Calculated properties

Compound & Symmetry & System & Theory & Remark & Result \\
\hline
HfO2 & Pca21 & La on Hf's site, net spin 3 μB at charge +2 and 2 μB at charge +1 & HSE & the same atoms are lower as another defect; the spin is unsure; such energies were too low in their lab check & vertical emission energy if radiative (electron capture at charge +2) 4.21 eV; vertical photoionization energy (hole release from charge +2) 1.88 eV \\
GaN & - & Sn-Fe pair (Sn$_{\mathrm{Ga}}$–Fe$_{\mathrm{Ga}}$), total spin moment of 5 μB in the +1 charge state and 4 μB in the 0 charge state, with a metastable structure in the 0 charge state & HISS & such values missed their lab check & vertical emission energy if radiative (electron capture at charge +1) 1.17 eV; vertical photoionization energy (electron release from charge 0) 2.40 eV; vertical emission energy if radiative (hole capture at charge 0) 1.66 eV; vertical photoionization energy (hole release from charge +1) 2.89 eV \\
ordered Hf$_{0.5}$Zr$_{0.5}$O$_2$ & Pc & vacancy-Sc pair (V$_{\mathrm{O}}$–Sc$_{\mathrm{Hf}}$), O position, neighbour shell 2 Hf + 1 Zr averaging 2.11 Å, spin moment 1 μB at q = 0, 0 μB at q = -1, metastable at q = -1 & DD-r2SCAN & such values missed their lab check & vertical emission energy if radiative (electron capture at charge 0) 0.58 eV; vertical photoionization energy (electron release from charge -1) 2.37 eV \\
sapphire (Al$_2$O$_3$) & - & vacancy-C pair (V$_{\mathrm{O}}$–C$_{\mathrm{O}}$), μ$_{tot}$(q = +3) = 1 μB, μ$_{tot}$(q = +2) = 0 μB & HSE & it has rearranged away from the named sites; one charge is never the lowest (negative U); such energies were too low in their lab check & vertical emission energy if radiative (electron capture at charge +3) 4.36 eV; vertical photoionization energy (electron release from charge +2) 7.47 eV; vertical emission energy if radiative (hole capture at charge +2) 0.64 eV; vertical photoionization energy (hole release from charge +3) 3.75 eV \\
AlN & - & vacancy-Ge pair (V$_{\mathrm{N}}$–Ge$_{\mathrm{Al}}$), μ$_{tot}$(q = +1) = 1 μB, μ$_{tot}$(q = 0) = 0 μB & HISS & such values missed their lab check & vertical emission energy if radiative (electron capture at charge +1) 1.76 eV; vertical photoionization energy (electron release from charge 0) 3.50 eV; vertical emission energy if radiative (hole capture at charge 0) 3.12 eV; vertical photoionization energy (hole release from charge +1) 4.86 eV \\
monoclinic ZrO2 & P21/c & interstitial C, net spin 1 μB at charge -1 and 0 μB at charge -2, in a metastable form at charge -1 & r²SCAN & one charge is never the lowest (negative U); the host also self-traps holes; such energies were too low in their lab check & vertical emission energy if radiative (hole capture at charge -2) 1.51 eV; vertical photoionization energy (hole release from charge -1) 3.52 eV \\
low quartz (SiO$_2$) & - & Zr-Zr pair (Zr$_{\mathrm{Si}}$–Zr$_{\mathrm{Si}}$), μ$_{tot}$(q = +1) = 1 μB, μ$_{tot}$(q = 0) = 0 μB & r²SCAN & it has rearranged away from the named sites; the pair isn't bound at some charges; such energies were too low in their lab check & vertical emission energy if radiative (electron capture at charge +1) 4.69 eV; vertical photoionization energy (hole release from charge +1) 1.92 eV \\